Simulation summary

* Au2Pd6Pt [C2/m, no. 12]: MACE-MPA-0 (machine-learned potential) bulk modulus 155 GPa
* Cs2GeSe4 [P-1, no. 2], neutral vacancy on the Ge sublattice, 28-atom host supercell, chemical potentials taken from the elemental phases: r²SCAN formation energy 2.1 eV
* CuAl2AsSe2 [I-4m2], (100) surface, 9.9 Å film: HSE12 calculated band gap 0.2 eV
* ordered Al0.5In0.5SiS3 [P312, no. 149]: r²SCAN (remark: doubtful: it includes the strain energy of another functional's geometry) formation energy -0.8 eV per atom